Calculated properties

BC8 Si, (001) in-plane biaxial strain of -1% / PET-OMat-S (machine-learned potential) / strain energy per atom: 1.992 meV per atom / mean in-plane normal stress in the tension-positive convention: -1.775 GPa
PtPdNi2Si2 in P4mm, uniaxially strained by +0.8% along [001] / MACE-MPA-0 (machine-learned potential) / strain energy per atom: 0.526 meV per atom / σ_uniaxial (tensile > 0): 1.634 GPa
AcScTeO6 in P312, +2% uniaxial strain along [0001] / PBEsol+D3(BJ) / strain energy per atom: 1.905 meV per atom / σ_uniaxial (tensile > 0): 2.157 GPa
In2GaP2As in I-4m2, +1.5% biaxial strain in the (001) plane / DFT-r2SCAN / strain energy per atom: 3.320 meV per atom / mean in-plane normal stress in the tension-positive convention: 1.445 GPa
Y2In2Se5S in Cm, uniaxially strained by -4.5% along [001] / rVV10 / strain energy per atom: 9.191 meV per atom / σ_uniaxial (tensile > 0): -2.119 GPa
WZ InP, +4.5% [11-20]/[0001] shear strain / r2SCAN+D3(BJ) / strain energy per atom: 4.503 meV per atom / τ: 1.260 GPa
3R-WS2 in R3m, uniaxially strained by +1.2% along [1-100] / GFN1-xTB (tight binding) (remark: doubtful: it relaxed to a cell whose proportions differ from the given one's by over 8%) / strain energy per atom: 1.462 meV per atom / σ_uniaxial (tensile > 0): 2.261 GPa
GaAlN2 in R3m, uniaxially strained by +0.5% along [11-20] / DFT-PBEsol / strain energy per atom: 0.235 meV per atom / σ_uniaxial (tensile > 0): 1.455 GPa
InGa2P2Sb in Imm2, -0.75% uniaxial strain along [010] / DFT-PBEsol / strain energy per atom: 0.425 meV per atom / σ_uniaxial (tensile > 0): -0.746 GPa
TiMoS2Te2 in P3m1, +4.5% [11-20]/[0001] shear strain / HSE06+D3(BJ) / strain energy per atom: 2.337 meV per atom / τ: 0.715 GPa
MgSiO3 ilmenite, uniaxially strained by +1.5% along [0001] / PET-OMAD-S (machine-learned potential) / strain energy per atom: 2.007 meV per atom / σ_uniaxial (tensile > 0): 4.787 GPa
CoAlGe in P4/nmm, +2% biaxial (110) strain at constant perpendicular cell length / PET-OMat-S (machine-learned potential) / strain energy per atom: 10.54 meV per atom / mean in-plane normal stress in the tension-positive convention: 5.539 GPa
KTlPb2Cl6 in R3, +3% biaxial (10-10) strain at constant perpendicular cell length / DFT-r2SCAN / strain energy per atom: 7.549 meV per atom / mean in-plane normal stress in the tension-positive convention: 1.085 GPa
Si2GeSn in Fmm2, uniaxially strained by +1% along [001] / PET-OMat-S (machine-learned potential) / strain energy per atom: 0.468 meV per atom / σ_uniaxial (tensile > 0): 0.711 GPa
Cd5Hg2S6Se in Imm2, uniaxially strained by -1% along [100] / DFT-PBEsol / strain energy per atom: 0.383 meV per atom / σ_uniaxial (tensile > 0): -0.483 GPa
CuCNS in P63mc, (10-10) in-plane biaxial strain of +0.5% / DFT-PBEsol / strain energy per atom: 0.369 meV per atom / mean in-plane normal stress in the tension-positive convention: 0.709 GPa